Relaxed structures from a DFT study of Hf on La's site in La2O3 (P-3m1)

They can include metastable forms and reference structures, such as a clean host or a free molecule. Learned potentials proposed many of the starting structures, and made any amorphous part.

A periodic cell (HfLa47O72, charge -1), relaxed in HSE06:
120
Lattice="0 13.6321 0 11.8057 -6.816 0 0 -6.816 -12.254" pbc="T T T"
O 7.894 -6.866 -12.211
O 3.936 -6.839 -12.207
O 3.967 0.031 -12.195
O 7.846 0.076 -12.157
O 5.953 3.401 -12.168
La 11.785 -4.515 -10.756
La 1.982 -1.134 -10.768
La 9.786 -1.093 -10.75
La 11.779 -11.357 -10.741
La 5.913 -8.011 -10.677
La 9.856 -7.921 -10.749
La 3.951 -4.604 -10.707
La 7.866 -4.552 -10.747
La 5.912 -1.119 -10.735
La 3.935 2.253 -10.714
La 7.82 2.262 -10.665
La 1.978 5.668 -10.732
O 1.953 -5.675 -10.109
O 9.832 -5.66 -10.089
O 0.007 -2.278 -10.116
O 3.938 -2.317 -10.141
O 7.876 -2.282 -10.091
O 11.766 -2.237 -10.127
O 1.945 1.145 -10.128
O 7.923 -9.084 -10.011
O 5.919 -5.755 -10.041
O 5.886 1.131 -10.004
O 9.793 1.184 -10.024
O 3.929 4.528 -10.046
O 11.804 -4.536 -8.352
O 1.973 -1.124 -8.373
O 11.802 -11.369 -8.32
O 9.907 -7.903 -8.308
O 3.955 -4.63 -8.289
O 7.847 -4.542 -8.306
O 5.909 -1.172 -8.334
O 9.773 -1.073 -8.288
O 3.883 2.24 -8.301
O 1.956 5.703 -8.348
O 7.788 2.309 -8.111
O 5.908 5.579 -8.148
La 0.045 -2.293 -7.661
La 3.921 -2.298 -7.666
La 7.865 -2.276 -7.653
La 11.779 -2.252 -7.666
La 1.938 1.127 -7.651
La 1.948 7.943 -7.65
La 5.93 -5.741 -7.603
La 9.833 -5.622 -7.648
La 5.797 1.061 -7.552
La 9.82 1.183 -7.6
La 3.828 4.49 -7.568
La 8.009 4.614 -7.614
O 3.959 -0.307 -6.262
O 1.734 3.599 -6.267
O 7.985 -6.758 -6.215
O 1.965 -3.408 -6.192
O 9.843 -3.39 -6.189
O 9.979 3.498 -6.227
O 5.891 -3.455 -6.083
O 0.155 0.087 -6.085
O 3.853 6.713 -6.051
O 0 6.849 -6.134
O 7.742 -0.042 -6.04
O 5.395 3.117 -5.797
La 9.887 -7.917 -4.621
La 3.949 -4.575 -4.596
La 7.883 -4.582 -4.611
La 5.889 -1.233 -4.607
La 9.808 -1.121 -4.609
La 2.06 -1.025 -4.628
La 0.128 2.318 -4.646
La 11.799 2.326 -4.616
La 1.905 5.715 -4.607
La 7.696 2.231 -4.536
La 5.806 5.531 -4.509
Hf 4.231 2.437 -4.189
O 2.337 1.361 -4.11
O 7.925 4.552 -4.135
O 9.901 -5.647 -3.99
O 0.053 -2.214 -3.963
O 9.823 1.167 -4.018
O 5.905 7.894 -3.981
O 3.901 -2.312 -3.917
O 7.889 -2.312 -3.948
O 11.772 -2.253 -3.935
O 5.671 1.003 -3.937
O 3.719 4.405 -3.915
O 1.954 7.99 -3.937
O 7.882 -4.557 -2.188
O 1.969 -1.051 -2.193
O 9.837 -1.131 -2.185
O 7.942 2.149 -2.179
O 0.056 2.259 -2.238
O 9.784 5.67 -2.198
O 0.012 9.131 -2.178
O 5.91 -1.177 -2.138
O 3.881 2.219 -2.083
O 1.976 5.708 -2.116
O 5.889 5.771 -2.124
O 3.951 9.095 -2.147
La 7.777 4.434 -1.62
La 9.859 -5.67 -1.549
La 7.889 -2.276 -1.505
La 3.911 -2.249 -1.507
La 9.889 1.129 -1.529
La 1.959 1.172 -1.477
La 5.909 1.151 -1.49
La 0.01 4.54 -1.521
La 3.985 4.504 -1.481
La 11.789 4.586 -1.541
La 1.975 7.97 -1.514
La 5.92 7.976 -1.502
O 11.723 -6.767 -0.036
O 9.872 -3.419 -0.05
O 11.779 0.011 -0.014
O 5.957 3.348 -0.003
O 1.942 3.372 -0.029
O 9.811 3.381 -0.024
O 1.969 10.291 -0.024

A periodic cell (HfLa47O72, net moment 1 μB), relaxed in HSE06:
120
Lattice="0 13.6321 0 11.8057 -6.816 0 0 -6.816 -12.254" pbc="T T T"
O 7.868 -6.769 -12.251
O 4.153 -6.819 -12.176
O 11.795 -6.713 -12.179
O 9.844 -3.394 -12.24
O 3.935 0.045 -12.227
O 5.88 3.413 -12.233
O 11.598 -0.054 -12.12
La 9.882 -7.94 -10.762
La 0.008 -4.659 -10.796
La 3.917 -4.652 -10.79
La 5.867 -1.133 -10.755
La 1.962 -1.013 -10.756
La 1.947 5.666 -10.759
La 5.928 -7.94 -10.748
La 7.858 -4.55 -10.712
La 11.762 -4.526 -10.729
La 9.817 -1.124 -10.734
La 3.978 2.302 -10.741
La 7.884 2.271 -10.737
O 0.07 -2.316 -10.22
O 3.864 -2.317 -10.215
O 7.928 -9.087 -10.103
O 9.811 -5.68 -10.053
O 7.807 -2.282 -10.077
O 11.798 -2.272 -10.058
O 5.924 1.135 -10.082
O 1.97 1.203 -10.1
O 3.933 4.555 -10.094
O 1.963 -5.741 -10.048
O 5.929 -5.669 -10.031
O 9.81 1.14 -10.033
O 1.967 -1.094 -8.365
O 5.925 -7.957 -8.299
O 9.904 -7.963 -8.33
O 0.008 -4.561 -8.313
O 3.921 -4.567 -8.303
O 11.781 -4.548 -8.279
O 5.835 -1.137 -8.331
O 9.811 -1.144 -8.264
O 3.96 2.273 -8.307
O 7.876 2.294 -8.27
O 1.965 5.655 -8.312
O 7.866 -4.526 -8.234
La 0.044 -2.308 -7.705
La 3.896 -2.315 -7.702
La 5.927 1.138 -7.658
La 1.966 1.176 -7.654
La 3.938 4.552 -7.664
La 7.898 4.574 -7.663
La 5.893 -5.688 -7.626
La 9.821 -5.693 -7.633
La 7.825 -2.24 -7.641
La 9.847 1.129 -7.627
La 0 4.556 -7.639
La 1.959 7.909 -7.642
O 7.894 -6.874 -6.175
O 7.801 0.002 -6.172
O 2.011 3.4 -6.153
O 9.866 -3.419 -6.071
O 1.967 -3.331 -6.148
O 5.782 -3.335 -6.112
O 0.085 0.007 -6.088
O 3.846 0.042 -6.073
O 5.878 3.405 -6.101
O 9.924 3.434 -6.095
O 0.046 6.798 -6.148
O 3.927 6.767 -6.13
La 3.965 2.283 -4.687
La 9.862 -8.008 -4.609
La 3.937 -4.486 -4.582
La 7.922 -4.52 -4.571
La 11.722 -4.525 -4.624
La 9.858 -1.2 -4.567
La 5.858 -1.133 -4.607
La 1.957 -1.047 -4.64
La 7.872 2.257 -4.612
La 2.006 5.685 -4.587
La 5.908 5.68 -4.614
La 0.01 9.117 -4.586
O 9.824 -5.778 -3.996
O 7.812 -2.234 -3.986
O 5.905 1.145 -3.96
O 9.858 1.129 -3.986
O 7.865 4.534 -3.962
O 0.091 4.563 -3.952
O 5.885 7.961 -3.99
O 3.843 -2.214 -3.87
O 1.975 1.226 -3.887
O 3.949 4.519 -3.906
O 1.977 7.95 -3.934
O 0.092 11.403 -3.875
O 7.796 -4.59 -2.17
O 5.92 -1.158 -2.175
O 0.178 2.083 -2.176
O 3.83 2.148 -2.223
O 7.884 2.276 -2.194
O 5.877 5.664 -2.164
O 9.833 5.654 -2.179
O 0.01 9.133 -2.162
O 3.92 9.132 -2.153
O 9.873 -1.073 -2.133
O 1.964 5.631 -2.042
O 1.979 -0.726 -1.934
Hf 2.015 1.308 -1.807
La 9.826 -5.666 -1.556
La 11.728 -2.388 -1.57
La 7.922 -2.313 -1.563
La 3.937 -2.202 -1.47
La 5.929 1.106 -1.513
La 9.85 1.175 -1.517
La 3.954 4.48 -1.521
La 7.869 4.543 -1.522
La 5.865 7.948 -1.521
La 1.958 7.967 -1.51
La 0.013 11.437 -1.473
O 2.008 2.795 -0.266
O 9.87 -3.48 -0.058
O 5.86 3.347 -0.091
O 1.956 10.334 -0.056
O 7.854 6.805 0

A periodic cell (HfLa47O72, charge +1), relaxed in HSE06:
120
Lattice="0 13.6321 0 11.8057 -6.816 0 0 -6.816 -12.254" pbc="T T T"
O 7.932 -6.863 -12.173
O 9.837 -3.458 -12.21
O 7.81 -0.047 -12.173
O 0.051 0.1 -12.207
O 3.884 0.099 -12.207
O 5.904 3.358 -12.209
La 9.887 -7.948 -10.776
La 7.865 -4.646 -10.753
La 5.855 -1.132 -10.776
La 7.877 2.17 -10.753
La 6.02 -8.034 -10.73
La 0.037 -4.542 -10.706
La 3.898 -4.542 -10.706
La 11.754 -4.494 -10.73
La 9.722 -1.218 -10.73
La 1.968 -0.943 -10.694
La 3.987 2.322 -10.73
La 1.968 5.778 -10.729
O 7.936 -9.18 -10.16
O 7.805 -2.364 -10.16
O 5.857 -5.752 -10.14
O 9.854 -5.693 -10.075
O 0.089 -2.243 -10.127
O 3.847 -2.243 -10.127
O 11.788 -2.202 -10.137
O 5.888 1.123 -10.075
O 9.884 1.064 -10.14
O 1.968 1.281 -10.088
O 3.954 4.614 -10.138
O 1.968 -5.613 -9.931
O 9.812 -7.997 -8.399
O 5.929 -1.181 -8.399
O 5.979 -7.993 -8.328
O 7.834 -4.603 -8.323
O 9.763 -1.177 -8.328
O 7.907 2.213 -8.323
O 1.968 5.756 -8.332
O 11.764 -11.339 -8.232
O 3.978 -4.523 -8.232
O 11.783 -4.508 -8.229
O 1.968 -1.004 -8.236
O 3.958 2.308 -8.229
La 11.792 -9.04 -7.655
La 5.895 -5.731 -7.652
La 7.832 -2.341 -7.652
La 3.949 -2.224 -7.655
La 9.846 1.085 -7.652
La 7.909 4.475 -7.652
La 0.026 4.616 -7.663
La 3.91 4.616 -7.663
La 9.818 -5.746 -7.64
La 5.923 1.069 -7.64
La 1.968 1.251 -7.588
La 1.968 8.007 -7.596
O 11.474 -6.97 -6.188
O 4.268 -0.153 -6.188
O 1.968 3.739 -6.239
O 7.901 -6.857 -6.081
O 5.955 -3.366 -6.068
O 1.968 -3.336 -6.119
O 7.841 -0.041 -6.081
O 11.752 -0.045 -6.135
O 9.786 3.45 -6.068
O 3.989 6.771 -6.135
O 9.764 -3.422 -6.046
O 5.977 3.395 -6.046
O 1.968 1.148 -5.028
La 11.772 -4.543 -4.711
La 1.968 -1.136 -4.702
La 3.969 2.273 -4.711
La 9.829 -7.949 -4.596
La 3.953 -4.523 -4.597
La 7.882 -4.532 -4.57
La 5.912 -1.133 -4.595
La 9.823 -1.149 -4.582
La 7.859 2.284 -4.57
La 11.788 2.293 -4.597
La 1.968 5.659 -4.619
La 5.918 5.667 -4.582
O 1.968 7.955 -3.984
O 9.869 -5.653 -3.891
O 3.896 -2.253 -3.918
O 7.87 -2.272 -3.854
O 11.798 -2.318 -3.933
O 9.84 1.136 -3.927
O 5.872 1.164 -3.891
O 3.944 4.498 -3.933
O 7.871 4.544 -3.854
O 5.901 7.953 -3.927
O 0.04 11.379 -3.918
O 1.968 -0.729 -2.311
O 0.345 2.079 -2.329
O 3.59 2.078 -2.329
O 0.01 9.132 -2.176
O 3.926 9.132 -2.176
O 7.91 -4.568 -2.1
O 9.886 -1.159 -2.117
O 7.831 2.247 -2.1
O 1.968 5.648 -2.112
O 5.855 5.657 -2.116
O 5.866 -1.115 -2.027
O 9.875 5.701 -2.028
La 3.845 -2.213 -1.552
La 0.032 4.43 -1.563
La 3.903 4.43 -1.563
La 0.09 11.419 -1.552
La 9.956 -5.64 -1.54
La 7.878 -2.275 -1.486
La 9.855 1.144 -1.508
La 5.785 1.176 -1.54
La 7.864 4.541 -1.486
La 1.968 7.957 -1.527
La 5.886 7.96 -1.508
Hf 1.968 1.152 -1.313
O 1.968 10.434 -0.165
O 10.057 -3.509 -0.129
O 0.412 0.267 -0.113
O 3.522 0.267 -0.113
O 1.967 2.967 -0.147
O 5.684 3.307 -0.129

A periodic cell (HfLa47O72, net moment 1 μB), relaxed in HSE06:
120
Lattice="0 13.6321 0 11.8057 -6.816 0 0 -6.816 -12.254" pbc="T T T"
O 9.851 -3.481 -12.188
O 7.797 -0.026 -12.15
O 0.068 0.106 -12.202
O 3.88 0.189 -12.167
O 5.915 3.368 -12.196
O 7.973 -6.907 -12.136
La 9.881 -7.955 -10.768
La 7.866 -4.65 -10.765
La 9.721 -1.222 -10.758
La 5.857 -1.131 -10.79
La 6.028 -8.035 -10.727
La 0.032 -4.544 -10.702
La 3.903 -4.541 -10.72
La 11.751 -4.497 -10.727
La 1.97 -0.927 -10.705
La 7.875 2.166 -10.737
La 3.989 2.32 -10.715
La 1.968 5.774 -10.729
O 7.811 -2.362 -10.173
O 7.937 -9.187 -10.13
O 5.858 -5.76 -10.144
O 9.856 -5.701 -10.069
O 0.098 -2.247 -10.13
O 3.84 -2.235 -10.148
O 11.79 -2.205 -10.146
O 9.881 1.063 -10.136
O 1.972 1.292 -10.067
O 3.954 4.623 -10.122
O 5.89 1.125 -10.049
O 1.967 -5.612 -9.936
O 9.82 -7.999 -8.388
O 5.929 -1.192 -8.415
O 9.765 -1.183 -8.355
O 5.978 -7.994 -8.315
O 7.836 -4.606 -8.336
O 3.98 -4.518 -8.26
O 1.965 -0.998 -8.251
O 7.907 2.207 -8.3
O 1.963 5.762 -8.335
O 11.76 -11.341 -8.232
O 11.779 -4.512 -8.238
O 3.969 2.316 -8.193
La 11.802 -9.042 -7.657
La 7.842 -2.337 -7.666
La 3.937 -2.22 -7.673
La 0.02 4.607 -7.673
La 3.9 4.632 -7.653
La 5.893 -5.728 -7.649
La 9.817 -5.744 -7.641
La 5.928 1.046 -7.63
La 9.842 1.068 -7.647
La 1.97 1.257 -7.571
La 7.913 4.476 -7.635
La 1.979 8.013 -7.604
O 1.915 3.74 -6.27
O 11.511 -6.951 -6.187
O 4.251 -0.198 -6.222
O 3.968 6.817 -6.18
O 7.924 -6.843 -6.09
O 5.953 -3.401 -6.073
O 9.769 -3.426 -6.062
O 1.968 -3.325 -6.145
O 7.866 -0.11 -6.136
O 11.729 -0.051 -6.135
O 9.805 3.467 -6.062
O 6.003 3.416 -6.024
O 2 1.165 -5.014
La 11.792 -4.546 -4.709
La 1.978 -1.12 -4.705
La 4.03 2.303 -4.694
La 9.85 -7.94 -4.592
La 7.884 -4.55 -4.575
La 3.956 -4.532 -4.605
La 5.912 -1.18 -4.61
La 9.814 -1.152 -4.587
La 11.772 2.302 -4.601
La 1.924 5.677 -4.63
La 7.827 2.315 -4.528
La 5.916 5.625 -4.545
O 5.897 1.057 -3.965
O 3.861 4.561 -4.009
O 1.961 7.968 -3.994
O 9.877 -5.652 -3.889
O 3.888 -2.258 -3.922
O 7.876 -2.287 -3.857
O 11.788 -2.327 -3.926
O 9.837 1.134 -3.939
O 7.926 4.583 -3.853
O 5.901 7.948 -3.936
O 0.046 11.382 -3.918
O 3.529 2.035 -2.358
O 1.955 -0.743 -2.309
O 0.329 2.072 -2.323
O 0.018 9.132 -2.18
O 3.925 9.146 -2.187
O 7.913 -4.563 -2.102
O 9.895 -1.169 -2.117
O 7.887 2.199 -2.077
O 1.974 5.648 -2.106
O 5.834 5.728 -2.091
O 5.868 -1.113 -2.029
O 9.865 5.695 -1.996
La 3.844 -2.196 -1.555
La 5.769 1.236 -1.603
La 0.047 4.421 -1.559
La 3.95 4.371 -1.63
La 9.946 -5.647 -1.535
La 7.877 -2.264 -1.487
La 9.883 1.127 -1.504
La 7.798 4.506 -1.506
La 1.983 7.955 -1.532
La 5.883 7.99 -1.503
La 0.082 11.416 -1.547
Hf 1.948 1.139 -1.308
O 1.975 10.443 -0.161
O 10.058 -3.51 -0.115
O 0.385 0.246 -0.109
O 3.501 0.261 -0.112
O 1.957 2.944 -0.149
O 5.712 3.32 -0.077

A periodic cell (HfLa47O72, charge +1), relaxed in HSE06:
120
Lattice="0 13.6321 0 11.8057 -6.816 0 0 -6.816 -12.254" pbc="T T T"
O 5.9 -10.213 -12.247
O 11.794 -6.786 -12.229
O 9.843 -3.397 -12.248
O 3.949 0.029 -12.229
O 4.179 -6.843 -12.149
O 11.564 -0.028 -12.149
La 9.883 -7.951 -10.752
La 0.014 -4.657 -10.787
La 3.922 -4.657 -10.787
La 5.859 -1.135 -10.752
La 1.968 5.66 -10.758
La 5.926 -7.939 -10.731
La 7.862 -4.545 -10.723
La 11.764 -4.52 -10.743
La 9.816 -1.123 -10.731
La 1.968 -1.029 -10.744
La 3.979 2.297 -10.743
La 7.881 2.271 -10.723
O 0.069 -2.323 -10.203
O 3.868 -2.323 -10.203
O 7.935 -9.095 -10.089
O 1.968 -5.746 -10.051
O 9.818 -5.682 -10.079
O 7.808 -2.279 -10.089
O 11.802 -2.272 -10.081
O 5.925 1.134 -10.079
O 1.969 1.193 -10.118
O 3.941 4.544 -10.081
O 5.934 -5.666 -10.029
O 9.808 1.15 -10.029
O 1.968 -1.098 -8.356
O 5.93 -7.955 -8.274
O 9.904 -7.957 -8.321
O 0.014 -4.57 -8.295
O 3.923 -4.571 -8.295
O 7.87 -4.525 -8.251
O 11.787 -4.548 -8.301
O 5.839 -1.141 -8.321
O 9.812 -1.139 -8.274
O 3.955 2.268 -8.301
O 7.872 2.291 -8.251
O 1.968 5.648 -8.312
La 0.039 -2.315 -7.693
La 3.898 -2.315 -7.693
La 11.801 -2.264 -7.653
La 1.969 1.169 -7.669
La 3.941 4.552 -7.653
La 5.896 -5.682 -7.632
La 9.825 -5.683 -7.65
La 7.834 -2.245 -7.65
La 5.918 1.133 -7.65
La 9.847 1.134 -7.632
La 7.909 4.571 -7.65
La 1.968 7.898 -7.636
O 7.916 -6.834 -6.139
O 5.814 -3.356 -6.092
O 9.873 -3.417 -6.084
O 1.968 -3.325 -6.126
O 0.081 0.035 -6.072
O 3.856 0.035 -6.072
O 7.826 -0.018 -6.139
O 1.969 3.391 -6.124
O 5.87 3.399 -6.084
O 9.929 3.461 -6.092
O 0.034 6.758 -6.118
O 3.903 6.758 -6.118
La 11.773 -4.543 -4.678
La 3.969 2.273 -4.677
La 9.858 -7.963 -4.604
La 3.925 -4.495 -4.575
La 7.876 -4.548 -4.607
La 1.968 -1.056 -4.641
La 5.884 -1.147 -4.603
La 9.85 -1.145 -4.61
La 7.866 2.268 -4.607
La 1.968 5.668 -4.578
La 5.892 5.671 -4.61
La 0.012 9.137 -4.575
O 9.838 -5.677 -3.955
O 7.874 -2.273 -3.966
O 5.905 1.139 -3.955
O 9.86 1.139 -3.976
O 7.869 4.543 -3.966
O 5.883 7.955 -3.975
O 3.848 -2.216 -3.869
O 1.968 1.222 -3.886
O 0.002 4.514 -3.906
O 3.935 4.514 -3.905
O 1.968 7.942 -3.928
O 0.089 11.416 -3.869
O 7.857 -4.549 -2.19
O 5.913 -1.158 -2.191
O 9.86 -1.148 -2.165
O 0.132 2.141 -2.206
O 3.805 2.141 -2.205
O 7.885 2.267 -2.19
O 5.882 5.668 -2.165
O 9.829 5.658 -2.192
O 1.968 5.632 -2.059
O 0.006 9.128 -2.149
O 3.93 9.128 -2.149
O 1.968 -0.701 -1.91
Hf 1.968 1.333 -1.815
La 9.826 -5.709 -1.511
La 7.872 -2.283 -1.526
La 11.776 -2.33 -1.521
La 3.927 -2.198 -1.47
La 5.917 1.107 -1.511
La 9.848 1.144 -1.524
La 3.967 4.486 -1.52
La 7.87 4.533 -1.526
La 1.968 7.971 -1.508
La 5.895 7.96 -1.524
La 0.009 11.434 -1.47
O 1.968 2.818 -0.267
O 9.887 -3.472 -0.096
O 5.855 3.345 -0.097
O 1.968 10.332 -0.06
O 7.866 0.013 -0.024
O 7.877 6.829 -0.024

A periodic cell (HfLa47O72, net moment 1 μB), relaxed in HSE06:
120
Lattice="0 13.6321 0 11.8057 -6.816 0 0 -6.816 -12.254" pbc="T T T"
O 3.944 -6.804 -12.244
O 7.864 -6.842 -12.235
O 5.948 -3.469 -12.227
O 3.955 -0.017 -12.225
O 7.838 0.007 -12.188
O 5.953 3.386 -12.167
La 9.868 -7.92 -10.751
La 11.784 -4.52 -10.754
La 11.778 -11.365 -10.739
La 5.914 -8.019 -10.668
La 3.959 -4.593 -10.687
La 7.857 -4.552 -10.729
La 1.977 -1.127 -10.746
La 5.913 -1.141 -10.721
La 9.785 -1.105 -10.738
La 3.939 2.258 -10.722
La 7.814 2.258 -10.672
La 1.966 5.679 -10.732
O 1.956 -5.667 -10.101
O 9.83 -5.662 -10.09
O 0.01 -2.282 -10.115
O 3.93 -2.313 -10.113
O 7.879 -2.29 -10.066
O 11.767 -2.241 -10.125
O 1.945 1.149 -10.133
O 3.922 4.531 -10.066
O 7.929 -9.089 -10.032
O 5.916 -5.76 -10.028
O 5.882 1.121 -10.025
O 9.793 1.175 -10.038
O 1.967 -1.117 -8.351
O 11.797 -11.369 -8.312
O 9.906 -7.908 -8.309
O 3.954 -4.627 -8.263
O 7.849 -4.551 -8.283
O 11.804 -4.537 -8.347
O 5.915 -1.175 -8.318
O 9.776 -1.079 -8.274
O 3.883 2.241 -8.315
O 1.955 5.709 -8.344
O 5.909 5.57 -8.163
O 7.788 2.303 -8.14
La 0.042 -2.291 -7.655
La 11.784 -2.252 -7.66
La 5.927 -5.749 -7.599
La 9.84 -5.63 -7.643
La 3.924 -2.294 -7.649
La 7.863 -2.283 -7.638
La 1.938 1.135 -7.646
La 5.796 1.067 -7.56
La 9.816 1.178 -7.609
La 3.831 4.485 -7.575
La 8.007 4.604 -7.628
La 1.942 7.944 -7.647
O 1.759 3.601 -6.256
O 7.96 -6.793 -6.188
O 1.957 -3.386 -6.171
O 9.862 -3.405 -6.164
O 3.982 -0.284 -6.239
O 9.938 3.484 -6.208
O 5.893 -3.446 -6.066
O 0.141 0.089 -6.082
O 0.004 6.846 -6.121
O 7.749 -0.01 -6.018
O 3.885 6.694 -6.031
O 5.38 3.101 -5.809
La 0.099 2.318 -4.653
La 9.866 -7.929 -4.617
La 3.95 -4.571 -4.591
La 7.881 -4.578 -4.604
La 5.885 -1.215 -4.601
La 2.047 -1.05 -4.637
La 9.812 -1.123 -4.603
La 7.735 2.217 -4.551
La 11.8 2.318 -4.612
La 1.917 5.701 -4.606
La 5.812 5.568 -4.533
Hf 4.177 2.403 -4.217
O 2.358 1.37 -4.142
O 7.894 4.534 -4.084
O 9.895 -5.654 -3.983
O 0.045 -2.219 -3.965
O 9.811 1.17 -4
O 5.905 7.883 -3.971
O 3.902 -2.312 -3.914
O 7.886 -2.311 -3.946
O 11.773 -2.254 -3.932
O 5.687 1.052 -3.902
O 3.77 4.387 -3.889
O 1.955 7.984 -3.941
O 7.878 -4.571 -2.179
O 9.83 -1.124 -2.18
O 1.973 -1.035 -2.212
O 0.078 2.249 -2.248
O 7.887 2.186 -2.19
O 11.803 2.312 -2.176
O 5.877 5.707 -2.151
O 9.797 5.674 -2.193
O 5.909 -1.183 -2.138
O 3.949 2.262 -2.126
O 1.968 5.709 -2.131
O 3.955 9.082 -2.142
La 7.828 4.472 -1.572
La 9.876 -5.667 -1.548
La 3.905 -2.261 -1.51
La 7.889 -2.292 -1.506
La 11.804 -2.278 -1.523
La 9.86 1.141 -1.527
La 1.995 1.184 -1.479
La 5.92 7.942 -1.503
La 1.961 7.974 -1.516
La 0.001 11.406 -1.543
La 5.915 1.098 -1.445
La 3.93 4.541 -1.443
O 9.891 -3.426 -0.069
O 1.981 3.38 -0.056
O 11.762 -6.759 -0.034
O 11.766 0.014 -0.011
O 9.778 3.401 -0.035
O 1.961 10.299 -0.049
